r²SCAN run on CoNi2Ge2 (Pmma, No. 51) finished: largest atomic moment = 1.49 μB, magnetisation = 0.00 T, size of the spin polarisation at Fermi level = 0.00 %, lead of parallel spins over the best other order = -65 meV per magnetic atom